Relaxed structures from a DFT study of these cases:
- an O vacancy with added 2 H near the interface of orthorhombic Hf0.5Zr0.5O2(100) on amorphous SiO2
- an O vacancy near the interface of orthorhombic Hf0.5Zr0.5O2(100) on amorphous SiO2

They can include metastable forms and reference structures, such as a clean host or a free molecule. Learned potentials proposed many of the starting structures, and made any amorphous part.

A periodic cell (H2Hf25O173Si37Zr25, charge +2), relaxed in r2SCAN:
262
Lattice="11.3069 0 0 0.0483 11.343 0 0 0 25.8547" pbc="T T T"
O 11.151 10.263 0.02
O 2.853 5.984 0.089
O 6.713 1.05 0.226
O 4.938 7.634 0.157
O 7.256 8.818 0.203
O 9.281 1.893 0.306
O 0.335 6.755 0.254
O 2.421 10.89 0.326
O 4.814 4.054 0.453
Zr 2.409 1.827 0.916
Zr 9.106 4.1 0.945
Hf 1.081 4.964 0.922
Hf 3.528 9.249 0.945
Zr 11.277 8.575 1.13
Zr 4.621 5.836 1.228
Hf 8.212 7.363 1.342
Zr 6.818 10.636 1.259
Hf 10.448 0.602 1.423
Hf 5.891 2.745 1.407
O 8.787 10.731 1.733
O 4.227 1.544 1.766
O 10.921 3.672 1.828
O 6.577 6.16 1.834
O 1.849 8.413 1.831
O 5.281 10.054 2.36
O 0.925 1.067 2.452
O 7.694 3.285 2.464
O 2.039 3.376 2.464
O 9.893 7.901 2.507
O 3.212 5.554 2.626
O 8.893 5.587 2.56
O 4.159 7.876 2.582
O 11.033 10.204 2.664
O 6.447 0.993 2.824
O 0.706 6.119 2.902
O 7.469 8.687 2.894
O 2.975 10.689 3.006
O 9.785 1.594 3.122
O 5.299 3.97 3.059
Zr 4.529 0.451 3.574
Zr 0.264 2.833 3.6
Zr 7.065 5.074 3.632
Zr 2.426 7.315 3.558
Zr 9.267 9.675 3.663
Hf 5.635 8.559 3.883
Hf 7.945 1.789 4.046
Hf 3.446 4.059 4.005
Hf 10.312 6.286 3.969
Hf 1.23 10.869 3.956
O 5.811 6.499 4.441
O 3.543 1.973 4.487
O 10.359 4.243 4.509
O 1.252 8.78 4.473
O 8.126 11.069 4.531
O 0.528 1.266 5.04
O 9.602 8.079 5.016
O 5.099 10.313 4.99
O 7.302 3.54 5.085
O 2.783 5.8 5.098
O 1.696 3.539 5.232
O 8.48 5.812 5.182
O 3.946 8.074 5.201
O 10.719 10.377 5.277
O 6.3 1.26 5.535
O 6.994 8.762 5.58
O 0.2 6.52 5.697
O 2.508 11.078 5.686
O 9.218 2.023 5.762
O 4.699 4.227 5.792
Zr 4.618 6.332 6.234
Zr 0.106 8.632 6.242
Zr 2.329 1.785 6.254
Zr 9.123 4.07 6.271
Zr 6.919 10.76 6.253
Hf 8.192 7.414 6.527
Hf 3.683 9.665 6.541
Hf 10.392 0.629 6.608
Hf 1.382 5.146 6.598
Hf 5.882 2.85 6.747
O 6.484 6.23 7.087
O 1.97 8.545 7.099
O 10.975 3.995 7.162
O 8.678 10.923 7.238
O 4.12 1.789 7.26
O 0.846 1.134 7.627
O 9.94 7.958 7.61
O 5.412 10.269 7.64
O 7.637 3.464 7.745
O 3.174 5.651 7.689
O 8.868 5.71 7.806
O 4.355 7.975 7.789
O 1.992 3.396 7.917
O 11.033 10.227 7.855
O 7.551 8.618 8.177
O 6.426 1.292 8.309
O 0.846 6.268 8.336
O 3.063 10.787 8.342
O 9.78 1.811 8.445
O 5.263 4.058 8.644
Zr 2.58 7.479 8.836
Zr 0.166 2.907 8.933
Zr 7.055 5.298 8.863
Zr 9.218 9.755 8.919
Zr 4.634 0.59 9
Hf 10.321 6.459 9.123
Hf 3.317 4.078 9.246
Hf 5.756 8.759 9.209
Hf 1.214 10.859 9.156
Hf 7.999 1.927 9.447
O 1.269 8.789 9.63
O 5.785 6.664 9.702
O 10.395 4.424 9.824
O 3.648 2.057 10.081
O 8.454 11.33 10.052
O 0.621 1.266 10.168
O 9.775 8.16 10.189
H 5.304 4.26 10.339
O 2.875 5.857 10.309
O 5.335 10.511 10.306
O 7.406 3.768 10.419
O 8.506 6.031 10.365
O 3.969 8.307 10.415
O 10.795 10.405 10.437
O 1.643 3.612 10.6
O 7.328 9.002 10.661
O 0.158 6.578 11.023
O 2.328 10.927 11.037
O 6.552 1.413 11.159
O 9.296 2.324 11.216
O 4.873 4.35 11.233
Zr 2.179 1.615 11.533
Zr 9.217 4.37 11.496
Zr 4.501 6.677 11.461
Zr 0.286 8.721 11.466
Hf 10.154 0.513 11.735
Hf 8.416 7.623 11.718
Zr 6.989 10.724 11.808
Hf 1.379 5.317 11.868
Hf 6.254 3.08 12.117
O 6.46 6.669 12.138
O 2.022 8.424 12.29
Hf 3.404 9.827 12.52
O 10.96 4.083 12.614
O 0.407 1.661 12.699
O 8.596 11.339 12.709
O 9.968 8.327 12.84
O 3.216 5.941 12.965
O 8.884 5.977 12.968
O 11.108 10.441 13.015
O 3.22 0.653 13.072
O 2.689 3.306 13.11
O 4.738 8.15 13.113
H 3.67 3.293 13.166
O 7.328 8.791 13.201
O 5.447 10.915 13.215
O 7.517 4.027 13.332
O 5.122 2.304 13.504
Si 6.243 7.646 13.471
Si 0.04 2.915 13.696
O 0.904 5.993 13.707
Si 4.609 0.81 13.927
Si 10.421 9.37 14.044
Si 7.9 5.422 14.153
Si 2.345 6.173 14.388
O 2.796 9.87 14.379
O 6.713 6.515 14.575
O 10.217 2.332 14.682
Si 2.027 3.426 14.722
O 0.366 8.7 14.805
O 9.24 9.648 15.115
O 2.593 4.828 15.286
O 2.598 7.449 15.318
Si 1.896 8.925 15.311
O 4.626 0.769 15.548
O 8.689 5.102 15.499
O 2.598 2.25 15.629
O 0.126 0.249 15.929
Si 10.614 1.631 16.113
Si 3.933 1.921 16.485
O 9.455 7.439 16.457
O 4.842 3.273 16.574
Si 9.148 9.022 16.636
O 9.207 1.323 16.81
Si 9.368 5.87 16.77
O 1.7 9.59 16.783
O 0.211 2.682 16.974
O 10.775 5.131 17.054
Si 0.446 10.544 17.17
O 7.332 3.097 17.312
O 7.695 9.216 17.375
O 10.373 9.711 17.444
Si 5.889 3.667 17.756
O 3.551 1.459 17.984
Si 8.484 2.191 17.97
Si 10.967 3.821 18.01
O 6.008 5.247 18.109
O 8.566 5.597 18.117
O 0.72 0.098 18.476
O 9.621 3.147 18.635
Si 6.989 8.949 18.854
O 7.824 1.127 18.964
Si 7.255 5.852 18.995
O 5.428 2.866 19.075
O 5.374 9.062 19.136
O 0.647 4.24 19.206
O 7.27 7.424 19.262
Si 4.189 1.894 19.425
O 1.147 6.867 19.588
O 7.7 9.972 19.872
Si 0.232 10.978 19.94
O 0.535 9.405 19.978
O 9.975 11.256 19.993
Si 8.347 0.064 20.061
O 4.74 0.59 20.174
Si 1.082 5.385 20.258
O 7.377 5.055 20.384
O 3.015 8.625 20.36
O 3.209 2.645 20.482
Si 1.455 8.198 20.479
Si 4.615 8.755 20.564
O 2.558 5.107 20.835
O 0.874 0.45 21.132
O 4.991 4.396 21.231
O 5.184 7.418 21.293
Si 3.479 3.947 21.442
O 7.984 0.686 21.477
O 0.116 5.452 21.568
Si 4.633 0.138 21.731
Si 6.519 4.58 21.668
O 4.956 9.902 21.664
O 0.942 7.901 21.994
O 7.134 3.178 22.167
O 3.183 0.402 22.33
Si 1.618 0.649 22.534
Si 7.167 1.602 22.483
O 5.681 0.985 22.629
Si 0.39 6.559 22.734
O 6.488 5.733 22.814
Si 5.457 6.991 22.834
O 3.268 3.743 23.042
O 1.336 2.125 23.143
O 4.073 6.66 23.593
O 10.356 6.685 23.627
O 1.164 10.912 23.648
O 6.168 8.196 23.684
O 8.03 1.442 23.843
O 1.578 6.188 23.761
Si 2.447 2.849 24.111
Si 2.79 6.905 24.575
O 3.27 1.73 24.929
O 2.631 8.437 25.093
Si 10.172 6.402 25.221
Si 5.881 8.662 25.182
Si 1.1 11.091 25.232
Si 7.884 1.909 25.338
O 1.831 3.563 25.49
O 10.669 4.763 25.52
O 5.205 10.084 25.581
O 7.382 3.403 25.709
O 0.567 1.213 25.781
O 8.621 5.863 25.786
O 9.67 7.951 25.806

A periodic cell (H2Hf25O173Si37Zr25, charge +2), relaxed in r2SCAN:
262
Lattice="11.3069 0 0 0.0483 11.343 0 0 0 25.8547" pbc="T T T"
O 11.18 10.267 0.02
O 2.863 5.994 0.101
O 6.727 1.057 0.209
O 4.948 7.647 0.163
O 7.269 8.82 0.21
O 9.301 1.886 0.298
O 0.346 6.758 0.262
O 2.447 10.905 0.337
O 4.836 4.066 0.449
Zr 2.438 1.833 0.912
Zr 9.126 4.103 0.942
Hf 1.094 4.963 0.919
Hf 3.551 9.267 0.973
Zr 11.301 8.582 1.134
Zr 4.642 5.847 1.227
Zr 6.845 10.653 1.257
Hf 10.475 0.603 1.422
Hf 5.916 2.754 1.397
Hf 8.234 7.372 1.352
O 8.813 10.726 1.73
O 4.256 1.551 1.763
O 10.938 3.671 1.826
O 6.596 6.164 1.838
O 1.87 8.421 1.846
O 2.061 3.388 2.448
O 5.322 10.062 2.374
O 0.956 1.072 2.451
O 7.72 3.293 2.459
O 9.923 7.905 2.514
O 3.252 5.563 2.637
O 8.915 5.592 2.559
O 4.186 7.89 2.594
O 11.06 10.211 2.667
O 6.489 0.998 2.79
O 0.733 6.113 2.905
O 7.498 8.675 2.913
O 3.015 10.694 3.014
O 9.813 1.593 3.12
O 5.329 3.962 3.061
Zr 4.585 0.466 3.58
Zr 0.294 2.833 3.597
Zr 7.09 5.08 3.631
Zr 2.452 7.319 3.562
Zr 9.291 9.68 3.672
Hf 5.665 8.571 3.903
Hf 7.974 1.794 4.033
Hf 3.468 4.058 3.997
Hf 10.336 6.286 3.971
Hf 1.265 10.873 3.955
O 3.55 1.968 4.471
O 10.371 4.235 4.505
O 5.841 6.505 4.453
O 1.277 8.781 4.478
O 8.137 11.075 4.526
O 0.553 1.268 5.043
O 9.622 8.077 5.021
O 5.113 10.32 5.002
O 7.332 3.543 5.092
O 2.807 5.801 5.103
O 1.72 3.54 5.216
O 8.501 5.811 5.181
O 3.963 8.079 5.205
O 10.745 10.374 5.271
O 6.277 1.272 5.442
O 7.006 8.779 5.607
O 0.225 6.513 5.697
O 2.517 11.071 5.702
O 9.224 2.007 5.768
O 4.713 4.218 5.777
Zr 4.629 6.335 6.227
Zr 0.129 8.631 6.237
Zr 2.37 1.785 6.252
Zr 9.155 4.067 6.269
Zr 6.922 10.819 6.264
Hf 8.198 7.413 6.526
Hf 10.423 0.62 6.604
Hf 1.416 5.135 6.599
Hf 3.699 9.669 6.555
Hf 5.906 2.848 6.711
O 11.021 3.962 7.137
O 6.488 6.212 7.103
O 1.985 8.548 7.112
O 4.176 1.731 7.23
O 8.719 10.867 7.204
O 0.886 1.129 7.631
O 9.96 7.952 7.609
O 5.435 10.232 7.635
O 3.207 5.644 7.7
O 7.672 3.433 7.766
O 8.871 5.692 7.794
O 4.365 7.951 7.782
O 2.08 3.383 7.891
O 11.075 10.222 7.854
O 6.522 1.186 8.147
O 7.577 8.57 8.201
O 0.854 6.254 8.328
O 9.811 1.766 8.435
O 3.105 10.785 8.383
O 5.307 3.965 8.59
Zr 2.58 7.466 8.833
Zr 0.26 2.868 8.892
Zr 7.021 5.258 8.864
Zr 9.256 9.736 8.895
Zr 4.722 0.597 9.002
Hf 10.32 6.449 9.098
Hf 5.763 8.716 9.179
Hf 1.252 10.841 9.187
Hf 3.411 4.081 9.26
Hf 8.021 1.891 9.375
O 10.402 4.379 9.735
O 5.754 6.595 9.73
O 1.254 8.76 9.653
O 8.415 11.293 10.007
O 3.645 2.034 10.053
O 0.613 1.25 10.178
O 9.748 8.132 10.199
O 2.864 5.853 10.309
O 8.512 5.991 10.339
O 5.35 10.444 10.263
O 3.949 8.296 10.389
O 10.785 10.376 10.434
O 1.625 3.604 10.51
O 7.411 3.768 10.503
O 7.307 8.927 10.668
O 6.355 1.391 10.892
O 0.1 6.497 11.027
O 2.314 10.937 11.078
O 9.265 2.291 11.186
O 4.582 4.259 11.426
Zr 9.329 4.314 11.398
Zr 2.187 1.664 11.546
Zr 4.46 6.702 11.465
Zr 0.242 8.661 11.471
Hf 10.152 0.483 11.731
Hf 8.375 7.543 11.703
Zr 6.957 10.67 11.754
Hf 6.112 3.031 11.908
Hf 1.391 5.264 11.874
H 3.862 4.024 12.114
O 6.403 6.67 12.195
O 1.979 8.431 12.293
Hf 3.356 9.858 12.542
O 8.467 0.071 12.645
O 10.989 4.022 12.585
O 0.388 1.587 12.714
O 2.642 3.391 12.907
O 8.67 5.732 12.944
O 3.166 6.014 12.942
O 9.922 8.153 12.889
O 10.976 10.335 12.993
O 3.299 0.726 13.064
O 4.689 8.187 13.111
O 7.313 8.834 13.15
O 5.406 10.791 13.172
O 5.494 2.096 13.501
Si 6.2 7.732 13.47
Si 0.111 2.884 13.703
O 0.871 5.971 13.706
O 6.975 4.095 13.764
Si 4.701 0.751 13.913
Si 10.35 9.26 14.051
Si 7.763 5.51 14.272
Si 2.313 6.184 14.377
O 2.703 9.914 14.381
Si 2.169 3.426 14.526
H 6.596 3.524 14.458
O 10.257 2.373 14.701
O 6.701 6.711 14.657
O 0.319 8.668 14.827
O 9.179 9.584 15.116
O 2.657 4.822 15.201
O 2.569 7.461 15.308
Si 1.849 8.926 15.315
O 4.684 0.719 15.539
O 2.725 2.27 15.482
O 8.612 5.179 15.571
O 0.163 0.256 15.919
Si 10.667 1.645 16.115
Si 3.993 1.923 16.414
O 4.952 3.255 16.502
O 9.491 7.45 16.546
Si 9.131 9.026 16.663
O 9.252 1.323 16.799
Si 9.384 5.88 16.832
O 1.669 9.568 16.797
O 0.269 2.663 17.003
O 10.774 5.094 17.034
Si 0.44 10.558 17.172
O 7.392 3.105 17.295
O 7.676 9.22 17.391
O 10.344 9.766 17.438
Si 5.942 3.663 17.734
O 3.561 1.514 17.918
Si 8.527 2.177 17.962
Si 11 3.804 18.014
O 6.064 5.243 18.088
O 8.626 5.6 18.202
O 0.724 0.102 18.483
O 9.659 3.122 18.647
O 7.827 1.113 18.928
Si 6.972 8.954 18.869
O 5.446 2.872 19.041
Si 7.276 5.855 19.021
O 5.358 9.063 19.135
O 0.662 4.254 19.21
O 7.259 7.429 19.271
Si 4.186 1.917 19.376
O 1.138 6.878 19.591
O 7.678 9.981 19.888
Si 0.223 10.982 19.942
O 0.517 9.408 19.98
O 9.965 11.254 19.981
Si 8.339 0.07 20.051
O 4.718 0.605 20.128
Si 1.091 5.398 20.264
O 3.209 2.675 20.431
O 7.377 5.066 20.411
O 3.001 8.642 20.361
Si 1.444 8.209 20.482
Si 4.6 8.77 20.566
O 2.572 5.132 20.831
O 0.849 0.453 21.142
O 5 4.389 21.224
O 5.172 7.439 21.303
Si 3.482 3.954 21.422
O 7.986 0.731 21.45
O 0.132 5.456 21.579
O 4.946 9.93 21.647
Si 4.625 0.167 21.694
Si 6.516 4.594 21.691
O 0.941 7.91 21.999
O 7.143 3.205 22.205
O 3.179 0.445 22.294
Si 1.614 0.661 22.532
Si 7.17 1.621 22.477
O 5.677 1.014 22.587
Si 0.397 6.568 22.744
O 6.471 5.752 22.828
Si 5.449 7.016 22.845
O 3.266 3.737 23.018
O 1.326 2.133 23.146
O 4.068 6.684 23.605
O 10.361 6.693 23.632
O 6.167 8.221 23.687
O 1.199 10.914 23.652
O 8.034 1.43 23.832
O 1.583 6.207 23.774
Si 2.451 2.853 24.101
Si 2.791 6.925 24.595
O 3.281 1.734 24.914
O 2.632 8.454 25.118
Si 10.184 6.41 25.227
Si 5.893 8.675 25.192
Si 1.13 11.096 25.235
Si 7.905 1.909 25.327
O 1.849 3.571 25.482
O 10.684 4.767 25.516
O 5.22 10.097 25.596
O 7.408 3.406 25.698
O 0.591 1.218 25.781
O 8.638 5.87 25.792
O 9.687 7.961 25.813

A periodic cell (H2Hf25O173Si37Zr25, charge +2), relaxed in r2SCAN:
262
Lattice="11.3069 0 0 0.0483 11.343 0 0 0 25.8547" pbc="T T T"
O 11.18 10.257 0.005
O 2.85 5.989 0.094
O 6.713 1.05 0.207
O 0.339 6.745 0.249
O 4.935 7.646 0.156
O 7.262 8.811 0.202
O 9.293 1.874 0.29
O 2.445 10.904 0.33
O 4.825 4.061 0.441
Zr 2.436 1.824 0.903
Zr 9.123 4.09 0.934
Hf 1.086 4.952 0.915
Hf 3.546 9.268 0.981
Zr 11.3 8.571 1.118
Zr 4.634 5.845 1.218
Hf 8.231 7.362 1.34
Zr 6.843 10.647 1.254
Hf 10.476 0.589 1.41
Hf 5.906 2.75 1.388
O 8.813 10.713 1.72
O 4.251 1.546 1.764
O 10.934 3.658 1.819
O 6.591 6.153 1.826
O 1.864 8.414 1.844
O 0.957 1.058 2.437
O 7.716 3.283 2.447
O 2.058 3.377 2.441
O 5.325 10.055 2.377
O 9.923 7.892 2.5
O 3.251 5.555 2.633
O 8.912 5.581 2.551
O 4.184 7.882 2.586
O 11.06 10.199 2.654
O 6.492 0.985 2.771
O 0.731 6.098 2.894
O 7.5 8.661 2.905
O 3.022 10.683 3.007
O 9.813 1.58 3.105
O 5.326 3.951 3.055
Zr 4.598 0.464 3.585
Zr 0.295 2.815 3.591
Zr 7.088 5.068 3.617
Zr 2.45 7.312 3.559
Zr 9.293 9.663 3.663
Hf 5.667 8.566 3.898
Hf 1.27 10.857 3.945
Hf 7.975 1.78 4.013
Hf 3.462 4.046 3.991
Hf 10.337 6.269 3.963
O 5.841 6.497 4.44
O 3.551 1.96 4.475
O 10.37 4.215 4.498
O 1.274 8.767 4.472
O 8.138 11.063 4.517
O 0.554 1.25 5.027
O 9.618 8.057 5.009
O 5.115 10.308 5.003
O 7.329 3.525 5.074
O 2.806 5.791 5.102
O 1.714 3.529 5.214
O 8.501 5.787 5.175
O 3.955 8.075 5.188
O 10.743 10.352 5.255
O 6.241 1.258 5.385
O 7.004 8.765 5.602
O 0.23 6.494 5.683
O 2.524 11.065 5.692
O 9.217 1.983 5.752
O 4.705 4.205 5.76
Zr 4.636 6.334 6.202
Zr 0.117 8.613 6.234
Zr 2.376 1.774 6.258
Zr 9.145 4.045 6.257
Zr 6.924 10.828 6.256
Hf 8.194 7.393 6.518
Hf 3.704 9.667 6.549
Hf 10.421 0.589 6.59
Hf 1.415 5.12 6.595
Hf 5.9 2.829 6.677
O 11.01 3.969 7.142
O 6.487 6.175 7.082
O 1.977 8.565 7.105
O 8.729 10.815 7.194
O 4.179 1.709 7.274
O 0.883 1.108 7.599
O 9.961 7.912 7.602
O 5.443 10.219 7.639
O 7.67 3.402 7.739
O 3.217 5.645 7.697
O 4.367 7.943 7.744
O 8.865 5.658 7.81
O 11.08 10.196 7.846
O 2.086 3.365 7.889
O 6.577 1.113 8.029
O 7.574 8.525 8.18
O 0.833 6.241 8.32
O 9.825 1.756 8.388
O 3.122 10.795 8.39
O 5.312 3.919 8.526
Zr 2.57 7.483 8.817
Zr 0.243 2.847 8.854
Zr 7.002 5.229 8.86
Zr 9.251 9.677 8.888
Zr 4.815 0.548 9
Hf 10.314 6.383 9.119
Hf 3.445 4.18 9.242
Hf 5.758 8.657 9.167
Hf 1.268 10.811 9.178
Hf 8.024 1.868 9.332
O 5.771 6.607 9.693
O 1.262 8.75 9.671
O 10.419 4.355 9.829
O 8.51 11.289 10.005
O 0.668 1.234 10.123
O 9.752 8.061 10.186
O 3.921 2.133 10.308
O 2.7 5.893 10.262
O 3.93 8.2 10.348
O 5.298 10.346 10.266
O 1.671 3.548 10.442
O 8.468 5.932 10.353
O 10.805 10.331 10.426
O 7.306 3.677 10.466
O 6.346 1.25 10.629
O 7.377 8.963 10.601
O 9.276 2.276 11.115
O 4.566 4.566 11.101
O 2.394 10.991 11.07
O 0.106 6.473 11.158
Hf 5.615 2.933 11.441
Zr 9.188 4.273 11.439
Zr 4.405 6.623 11.465
Zr 0.218 8.632 11.481
Zr 2.148 1.665 11.565
Hf 10.051 0.435 11.668
Hf 1.4 5.085 11.744
Hf 8.336 7.533 11.689
Zr 6.922 10.66 11.72
O 6.365 6.725 12.172
O 1.939 8.555 12.319
O 8.399 0.084 12.637
O 0.283 1.579 12.616
Hf 3.332 9.906 12.617
O 10.935 4.094 12.673
O 2.412 3.428 12.913
O 8.699 5.776 12.938
O 2.765 6.134 12.884
O 9.854 8.18 12.878
O 10.917 10.356 12.994
O 7.218 8.907 13.077
O 5.351 10.892 13.145
O 3.197 0.789 13.151
O 5.411 2.212 13.247
O 4.615 8.154 13.168
Si 6.164 7.76 13.464
Si 11.257 2.795 13.662
O 6.986 4.19 13.66
Si 4.678 0.899 13.836
Si 10.301 9.274 14.04
H 6.525 3.559 14.229
Si 7.759 5.527 14.253
O 2.654 9.943 14.444
Si 1.895 3.442 14.505
Si 2.893 6.132 14.538
O 10.089 2.26 14.637
O 6.831 6.834 14.638
O 4.404 5.608 14.762
O 0.277 8.614 14.767
O 1.83 4.99 14.993
O 9.139 9.588 15.118
O 2.55 7.475 15.327
Si 1.787 8.905 15.311
O 4.722 0.989 15.461
O 2.724 2.559 15.534
H 4.615 5.086 15.549
O 8.599 5.186 15.57
O 0.092 0.245 15.909
Si 10.564 1.621 16.078
Si 3.996 2.114 16.396
O 4.922 3.473 16.567
O 9.47 7.46 16.55
Si 9.082 9.027 16.662
O 9.179 1.317 16.821
Si 9.356 5.891 16.832
O 1.565 9.529 16.796
O 0.181 2.674 16.916
O 10.751 5.117 17.039
Si 0.375 10.557 17.171
O 7.375 3.16 17.327
O 7.627 9.206 17.392
O 10.271 9.786 17.451
Si 5.959 3.75 17.807
O 3.583 1.61 17.874
Si 8.498 2.206 17.982
Si 10.981 3.808 17.98
O 6.064 5.322 18.18
O 8.618 5.624 18.22
O 0.689 0.109 18.469
O 9.654 3.132 18.648
Si 6.952 8.963 18.882
O 7.793 1.167 18.966
O 5.457 2.901 19.069
Si 7.311 5.906 19.091
O 5.332 9.008 19.117
O 0.676 4.232 19.167
Si 4.187 1.943 19.361
O 7.323 7.476 19.36
O 1.106 6.861 19.566
O 7.606 10.038 19.881
Si 0.197 10.979 19.931
O 0.507 9.406 19.959
O 9.935 11.234 19.957
Si 8.318 0.096 20.055
O 4.686 0.599 20.076
Si 1.081 5.378 20.235
O 2.977 8.604 20.347
O 3.215 2.687 20.426
O 7.405 5.084 20.463
Si 1.414 8.19 20.46
Si 4.573 8.741 20.552
O 2.57 5.136 20.803
O 0.814 0.45 21.135
O 5 4.411 21.231
O 5.156 7.424 21.305
Si 3.481 3.969 21.417
O 8.015 0.749 21.467
Si 4.604 0.161 21.645
O 0.131 5.424 21.559
O 4.917 9.924 21.607
Si 6.512 4.603 21.721
O 0.9 7.892 21.972
O 7.124 3.207 22.23
O 3.161 0.444 22.252
Si 1.6 0.659 22.516
O 5.664 1.004 22.531
Si 7.157 1.618 22.477
Si 0.381 6.544 22.724
O 6.456 5.758 22.859
Si 5.431 7.021 22.852
O 3.252 3.745 23.009
O 1.32 2.13 23.133
O 4.049 6.691 23.606
O 10.346 6.661 23.614
O 1.203 10.909 23.639
O 6.145 8.238 23.679
O 8.004 1.41 23.837
O 1.571 6.207 23.758
Si 2.444 2.849 24.092
Si 2.769 6.927 24.594
O 3.278 1.729 24.898
O 2.61 8.454 25.122
Si 10.178 6.395 25.215
Si 5.881 8.677 25.191
Si 1.13 11.088 25.224
Si 7.893 1.899 25.328
O 1.844 3.562 25.474
O 10.68 4.753 25.508
O 5.212 10.097 25.602
O 7.401 3.398 25.692
O 0.587 1.21 25.767
O 8.634 5.857 25.784
O 9.682 7.949 25.796
